| compound | space group | functional | theoretical VBM–CBM gap [eV] |
|---|---|---|---|
| tetragonal LiZnInN2 | P-4m2, #115 | HSE06 | 1.01 |
| tetragonal RbAlF4 | I4/mcm, #140 | r2SCAN+rVV10 | 8.07 |
| orthorhombic CuPS | Pnma, #62 | HSEsol | 0.46 |
| orthorhombic Hf3GeN | Cmcm, #63 | r2SCAN | 0.00 |
| Cs3Fe2Cl9 | P63/mmc | r2SCAN+U+rVV10 | 2.37 |
| tetragonal TaNi2Si2 | I4/mmm, #139 | r2SCAN+rVV10 | 0.00 |
| Sr2MnGe2 | Cmcm | r2SCAN | 0.00 |
| monoclinic LiNbN2 | C2/c, #15 | HSE06 | 1.20 |